Calculations on Sr2PO3N(001) surface [Pnma] (outermost layer Sr, subsurface 2 O, from the bulk band edges) with r2SCAN yield an ionization energy of 3.3 eV.

Calculations on the (11-20) surface of K3Na(SO4)2 [P-3m1] (ending in 2 O over K3NaS2O4, from the bulk band edges) with r2SCAN yield an ionization energy of 6.8 eV.

With r2SCAN, we obtain for Cu2CdGeSe3S(001) surface [Cm] (outermost layer half a plane of Cu, subsurface SeS, from the bulk band edges) an ionization energy of 5.0 eV.

With r2SCAN, we obtain for Ba2SrTeO6(11-1) surface [C2/m] (outermost layer O, subsurface 2 Ba, from the bulk band edges) an ionization energy of 4.5 eV.

With r2SCAN+rVV10, we obtain for BaSrMnSe3(001) surface [Pnma] (outermost layer Mn, subsurface Se, from the bulk band edges) an ionization energy of 5.0 eV.

With r2SCAN, we obtain for the (110) surface of Hg2ZnS3 [Cmc21] (ending in HgS over HgS, from the bulk band edges) an ionization energy of 5.7 eV.

In the lab, SiO2 (amorphous) shows an ionisation energy of 9.4 eV. Calculations on SiO2(10-11) surface [P6222] (outermost layer O, subsurface Si, from the bulk band edges) with r2SCAN yield an ionization energy of 8.1 eV.

Calculations on CdZnTe2(102) surface [I-42d] (outermost layer Te, subsurface Cd2Zn2Te2, from the bulk band edges) with r2SCAN+rVV10 yield an ionization energy of 5.5 eV.

With r2SCAN+U, we obtain for a (01-12) slab of rhodochrosite (MnCO3) [R-3c] (outermost layer half a plane of CO, subsurface O, from the bulk band edges) an ionization energy of 7.0 eV.

Calculations on C6H4AgN5(011) surface [P-1] (outermost layer H, subsurface CH, CH, C and CN, from the bulk band edges) with r2SCAN+rVV10 yield an ionization energy of 5.4 eV.

With HSE06, we obtain for Ag2SbBS4(100) surface [Pmn21] (outermost layer half a plane of Ag, subsurface S, SbBS2, S, 2 Ag and S, from the bulk band edges) an ionization energy of 6.4 eV.

Calculations on the (30-2) surface of TaNbO5 [P21/c] (ending in half a plane of O over half a plane of O and NbO, from the bulk band edges) with r2SCAN yield an ionization energy of 8.3 eV.

Calculations on WO3(102) surface [P21/c] (outermost layer O, subsurface O and W, from the bulk band edges) with r2SCAN yield an ionization energy of 9.1 eV.

With HSE06, we obtain for Cu2Ga2Te3Se(11-1) surface [C2] (outermost layer GaTe, subsurface CuTe, from the bulk band edges) an ionization energy of 5.3 eV.

Calculations on Cu4NiSi2S7(-111) surface [P1] (outermost layer S, subsurface Ni, from the bulk band edges) with HSE06 yield an ionization energy of 6.1 eV.

Calculations on Sr3Cu2Sc2O5S2(101) surface [I4/mmm] (outermost layer ScO, subsurface O, from the bulk band edges) with HSE06 yield an ionization energy of 4.5 eV.

With r2SCAN, we obtain for BaMoO4(101) surface [I41/amd] (outermost layer Ba, subsurface 2 O, from the bulk band edges) an ionization energy of 5.9 eV.

Calculations on MnGe(BO3)2(10-14) surface [R-3] (outermost layer O, subsurface O and B, from the bulk band edges) with HSE06 yield an ionization energy of 7.8 eV.

Calculations on the (010) surface of CaYCuSe2S [Cmcm] (ending in Ca over 2 Se, from the bulk band edges) with r2SCAN yield an ionization energy of 3.6 eV.

With r2SCAN+rVV10, we obtain for CdAlSbTe(11-20) surface [R3m] (outermost layer CdAlSbTe, subsurface CdAlSbTe, from the bulk band edges) an ionization energy of 5.2 eV.

With r2SCAN+rVV10, we obtain for AgCd2InS4(110) surface [I-42m] (outermost layer AgInS2, subsurface Cd2S2, from the bulk band edges) an ionization energy of 6.0 eV.

With r2SCAN, we obtain for Ag2CdSiTeS3(110) surface [Cm] (outermost layer half a plane of Te, subsurface Cd, from the bulk band edges) an ionization energy of 5.2 eV.

Calculations on C10H12FeN6O2PdS4(110) surface [P-1] (outermost layer H, subsurface C, H, HN, C, half a plane of H, C, H, C, HN and C, from the bulk band edges) with r2SCAN+rVV10 yield an ionization energy of 3.9 eV.

With HSE06, we obtain for the (011) surface of Ba4Si2Te5Se3 [P1] (ending in Ba over Te, from the bulk band edges) an ionization energy of 4.3 eV.

Calculations on C20H32CdN4O6S2(01-1) surface [P-1] (outermost layer H (out of C2O2NH2), subsurface H, 2 H (out of NH2), C2H (out of C3H3), CH2 (out of C3H3), N (out of NH2), 3 H, H, H, C2O2NH (out of C2O2NH2) and C2OH2, from the bulk band edges) with r2SCAN+rVV10 yield an ionization energy of 5.2 eV.

Calculations on the (114) surface of HfZrO4 [I41/a] (ending in 4 O over HfZr, from the bulk band edges) with r2SCAN yield an ionization energy of 8.3 eV.

With HSE06, we obtain for La(SO4)Cl(100) surface [P21/c] (outermost layer O, subsurface SO, from the bulk band edges) an ionization energy of 9.4 eV.

Calculations on CuCdF4(100) surface [I4/mcm] (outermost layer 2 F, subsurface CuCd, from the bulk band edges) with r2SCAN yield an ionization energy of 8.2 eV.

With HSE06, we obtain for In2SnTe(001) surface [I-42d] (outermost layer half a plane of In, subsurface SnTe, from the bulk band edges) an ionization energy of 4.5 eV.

With r2SCAN, we obtain for Sr2ZnWO6(101) surface [I4/m] (outermost layer half a plane of Zn, subsurface O, from the bulk band edges) an ionization energy of 5.2 eV.

Calculations on CrTi2O5(010) surface [P-1] (outermost layer Cr2O2, subsurface O, from the bulk band edges) with r2SCAN+U yield an ionization energy of 4.0 eV.

With r2SCAN+U, we obtain for NiMn(SeO4)2(0001) surface [P-3m1] (outermost layer O, subsurface half a plane of Mn and Se, from the bulk band edges) an ionization energy of 7.0 eV.